Q: What does LAK with a full core hole on r2SCAN geometries give for an O atom (neighbours In at 2.06 Å (which has 5 O), In at 2.09 Å (5 O), In at 2.13 Å (6 O)) in a-InGaZnO4 (low density, 4.75 g/cc) (defect-free cell from quench 3, reconstructed into a lower-energy geometry, 1 eV spectral smearing, energy scale anchored to the experimental peak of ZnO) (remark: not checked against measurements; a learned potential made the glass)?
A: The peak cross-section of the O K-edge absorption (1st of 3 peaks) is 0.98 Mb, the peak cross-section of the O K-edge absorption (2nd of 3 peaks) is 0.54 Mb and the peak cross-section of the O K-edge absorption (3rd of 3 peaks) is 0.67 Mb.

Task: estimate the r2SCAN with half a core hole result for an O atom (neighbours Ga at 1.93 Å (which has 4 O), Zn at 1.97 Å (4 O), Zn at 1.99 Å (3 O), In at 2.16 Å (5 O); 2.54 Å from the defect) at an O vacancy (charge +2; the missing O was bonded to 1 Ga and 3 Zn; nearest metals Zn at 2.0 Å, Zn at 2.5 Å, Zn at 2.8 Å, Zn at 2.8 Å and Ga at 3.0 Å) in amorphous oxide with a metal composition of In:Ga:Zn = 1:3:6 (1 eV line broadening, absolute energy scale set by the measured peak of ZnO) (remark: not checked against measurements; a learned potential made the glass; includes a lasting rearrangement of the glass).
Answer: peak cross-section of the O K-edge absorption (1st of 2 peaks) 1.39 Mb and peak cross-section of the O K-edge absorption (2nd of 2 peaks) 0.50 Mb

Q: What does LAK with a full core hole on r2SCAN geometries give for an O atom (neighbours Zn at 1.93 Å (which has 4 O), Zn at 1.96 Å (4 O), Zn at 1.99 Å (4 O), Zn at 2.28 Å (4 O)) in a-InZnO (In:Zn = 1:5) (pristine, quenched model 4, 1 eV broadening, energies calibrated against the measured ZnO peak) (remark: not checked against measurements; a learned potential made the glass)?
A: The peak cross-section of the O K-edge absorption (1st of 3 peaks) is 1.14 Mb, the peak cross-section of the O K-edge absorption (2nd of 3 peaks) is 0.56 Mb and the peak cross-section of the O K-edge absorption (3rd of 3 peaks) is 0.56 Mb.

Q: What does LAK with a full core hole on r2SCAN geometries give for the mean spectrum of 8 random O atoms in amorphous Ga-Zn oxide (Ga:Zn = 5:1) (defect-free, quenched sample 2, 1 eV broadening, energy scale calibrated to ZnO's measured peak) (remark: not checked against measurements; a learned potential made the glass)?
A: The peak cross-section of the O K-edge absorption (the only peak) is 1.07 Mb.

Q: What does LAK with a full core hole on r2SCAN geometries give for an O atom (neighbours Zn at 2.05 Å (which has 4 O), In at 2.08 Å (4 O), In at 2.10 Å (6 O), In at 2.17 Å (5 O); 2.25 Å from the defect) at an O vacancy (charge +2; the missing O was bonded to 1 In and 3 Zn; nearest metals Zn at 1.9 Å, Zn at 2.4 Å, Zn at 2.4 Å, In at 2.6 Å and Zn at 3.1 Å) in amorphous oxide with a metal composition of In:Ga:Zn = 2:1:2 (1 eV line broadening, absolute energy scale set by the measured peak of ZnO) (remark: not checked against measurements; a learned potential made the glass)?
A: The peak cross-section of the O K-edge absorption (1st of 3 peaks) is 0.95 Mb, the peak cross-section of the O K-edge absorption (2nd of 3 peaks) is 0.65 Mb and the peak cross-section of the O K-edge absorption (3rd of 3 peaks) is 0.50 Mb.

Task: estimate the r2SCAN with half a core hole result for an O atom (neighbours Zn at 2.09 Å (which has 4 O), In at 2.17 Å (6 O), In at 2.26 Å (6 O), In at 2.27 Å (6 O), Zn at 2.34 Å (4 O)) in a-InZnO (In:Zn = 1:3) (defect-free cell from quench 7, reconstructed into a lower-energy geometry, 1 eV spectral smearing, energy scale anchored to the experimental peak of ZnO) (remark: not checked against measurements; a learned potential made the glass).
Answer: peak cross-section of the O K-edge absorption (1st of 3 peaks) 1.16 Mb, peak cross-section of the O K-edge absorption (2nd of 3 peaks) 1.05 Mb and peak cross-section of the O K-edge absorption (3rd of 3 peaks) 0.42 Mb

Q: What does r2SCAN with a full core hole give for an O atom (neighbours Ga at 1.81 Å (which has 4 O), Zn at 1.96 Å (4 O), In at 2.11 Å (6 O)) in amorphous In-Ga-Zn oxide (In:Ga:Zn = 4:1:1) (defect-free, quenched sample 7, rearranged to a lower form, 1 eV broadening, energy scale calibrated to ZnO's measured peak) (remark: not checked against measurements; a learned potential made the glass)?
A: The peak cross-section of the O K-edge absorption (1st of 2 peaks) is 0.88 Mb and the peak cross-section of the O K-edge absorption (2nd of 2 peaks) is 0.98 Mb.

Q: What does r2SCAN with half a core hole give for an O atom (neighbours Ga at 1.83 Å (which has 4 O), Ga at 1.94 Å (5 O), Ga at 2.00 Å (5 O)) in a-GaZnO (Ga:Zn = 1:1) (pristine, quenched model 1, 1 eV broadening, energies calibrated against the measured ZnO peak) (remark: not checked against measurements; a learned potential made the glass)?
A: The peak cross-section of the O K-edge absorption (1st of 4 peaks) is 1.46 Mb, the peak cross-section of the O K-edge absorption (2nd of 4 peaks) is 0.61 Mb, the peak cross-section of the O K-edge absorption (3rd of 4 peaks) is 0.96 Mb and the peak cross-section of the O K-edge absorption (4th of 4 peaks) is 0.56 Mb.

Q: What does r2SCAN with half a core hole give for an O atom (neighbours Zn at 2.04 Å (which has 4 O), In at 2.12 Å (5 O), In at 2.16 Å (6 O), In at 2.25 Å (6 O)) in a-InZnO (In:Zn = 1:2) (pristine, quenched model 1, 1 eV broadening, energies calibrated against the measured ZnO peak) (remark: not checked against measurements; a learned potential made the glass)?
A: The peak cross-section of the O K-edge absorption (1st of 2 peaks) is 0.92 Mb and the peak cross-section of the O K-edge absorption (2nd of 2 peaks) is 1.19 Mb.

Task: estimate the LAK with a full core hole on r2SCAN geometries result for an O atom (neighbours Ga at 1.81 Å (which has 4 O), Ga at 1.91 Å (6 O), Ga at 1.95 Å (5 O)) in amorphous Ga2O3 (defect-free, quenched sample 5, 1 eV broadening, energy scale calibrated to ZnO's measured peak) (remark: not checked against measurements; a learned potential made the glass).
Answer: peak cross-section of the O K-edge absorption (1st of 3 peaks) 1.04 Mb, peak cross-section of the O K-edge absorption (2nd of 3 peaks) 0.82 Mb and peak cross-section of the O K-edge absorption (3rd of 3 peaks) 0.71 Mb

Q: What does r2SCAN with half a core hole give for an O atom (neighbours Zn at 2.01 Å (which has 3 O), In at 2.05 Å (6 O), Zn at 2.09 Å (4 O), In at 2.18 Å (6 O); 2.76 Å from the defect) at an O vacancy (charge 0; the missing O was bonded to 1 In and 2 Zn; nearest metals Zn at 1.6 Å, Zn at 1.6 Å, In at 1.8 Å, In at 3.1 Å and In at 3.6 Å) in a-InZnO (In:Zn = 5:1) (1 eV line broadening, absolute energy scale set by the measured peak of ZnO) (remark: not checked against measurements; a learned potential made the glass)?
A: The peak cross-section of the O K-edge absorption (1st of 3 peaks) is 1.10 Mb, the peak cross-section of the O K-edge absorption (2nd of 3 peaks) is 0.96 Mb and the peak cross-section of the O K-edge absorption (3rd of 3 peaks) is 0.82 Mb.

Q: What does LAK with a full core hole on r2SCAN geometries give for an O atom (neighbours Ga at 1.79 Å (which has 4 O), In at 2.15 Å (6 O), In at 2.16 Å (6 O); 3.67 Å from the defect) at an O vacancy (charge 0; the missing O was bonded to 1 In and 2 Zn; nearest metals In at 1.2 Å, Zn at 2.3 Å, Zn at 2.4 Å, In at 3.0 Å and Zn at 3.1 Å) in amorphous oxide with a metal composition of In:Ga:Zn = 2:1:3 (1 eV line broadening, absolute energy scale set by the measured peak of ZnO) (remark: not checked against measurements; a learned potential made the glass; includes a lasting rearrangement of the glass)?
A: The peak cross-section of the O K-edge absorption (1st of 3 peaks) is 0.93 Mb, the peak cross-section of the O K-edge absorption (2nd of 3 peaks) is 0.74 Mb and the peak cross-section of the O K-edge absorption (3rd of 3 peaks) is 0.77 Mb.